Within HSE06 at r2SCAN's lattice, the S<sub>O</sub>–Al<sub>Si</sub> complex in alpha-quartz silica (charge state +2, C1 symmetry) is found to have an average Al–O bond length over 2 bonds to the defect Al of 1.680 Å.